{"formula": "AlMo4S8", "sg": "F-43m", "xc": "DFT-r2SCAN", "magnitude of CQ(Mo) [MHz]": 1.78, "highest nuclear quadrupole resonance frequency of molybdenum [MHz]": 0.534}
{"formula": "Ti3Ta2C4", "sg": "C2/m", "xc": "DFT-r2SCAN", "single-crystal elastic constant C46 [GPa]": 5.3}